Within DFT-r2SCAN, an O atom (neighbours Ga at 1.91 Å (which has 4 O), Zn at 2.10 Å (4 O), In at 2.17 Å (4 O), Zn at 2.19 Å (4 O); 2.59 Å from the defect) at interstitial H (charge 0; as H on metal; nearest metals Zn at 1.8 Å, Zn at 2.7 Å, Ga at 3.0 Å, Ga at 3.3 Å and Ga at 3.3 Å) in InGaZnO4 in the amorphous phase (remark: a learned potential made the glass; this form is never the stable one in HSE06) is found to have an isotropic ¹⁷O hyperfine coupling of -30.2 MHz, a principal ¹⁷O hyperfine value (smallest in size) of -19.0 MHz, a principal ¹⁷O hyperfine value (middle in size) of -19.2 MHz and a principal ¹⁷O hyperfine value (largest in size) of -52.3 MHz.